Calculated properties

formula	space group	case	theory	ν_harm [cm^-1]
2H-WSe2	P63/mmc	O on Se's site next to P on Se's site, 2H polytype, at the measured lattice, charge 0, C1 symmetry, local vibrational mode: the 4th highest of 7, mainly a stretch of W-P	r²SCAN	365